First-principles data

We ran PBEsol ΔSCF on r2SCAN+rVV10 geometries on a C atom (bonded to 3 H and C) of intact adsorbed EtCOOH on bare alpha-Al2O3 (0001) (surface coverage 0.73 nm⁻²) (remark: not checked against measurements; at best metastable, as a reacted form is lower) and found that its core-level C 1s binding-energy shift (relative to C bonded to 3 H and C in gaseous EtCOOH) is -0.17 eV.
When a C atom (in C4F6; bonded to 2 C and F; one of 2 alike) of reacted hexafluorobutadiene (inserted into a surface Ge-Si bond) on (100)-oriented Si0.5Ge0.5 in the 2×1 dimer reconstruction with one chemisorbed H at every dimer atom (surface coverage 0.82 nm⁻²) is calculated with r2SCAN ΔSCF on r2SCAN+rVV10 geometries (remark: not checked against measurements; one random arrangement of the alloy; other products may be lower; less sure, as electrons probably drifted into a level that the hole pulls down), the core-level C 1s binding-energy shift (relative to C bonded to 2 C and F in gaseous C4F6) is -2.31 eV and the final-state (screening) part of the C 1s shift (relative to C bonded to 2 C and F in gaseous C4F6) is -2.05 eV.